{"compound": "LaMn2Si2C", "space_group": "#123", "method": "DFT (r2SCAN)", "V/N [Å³ per atom]": 15}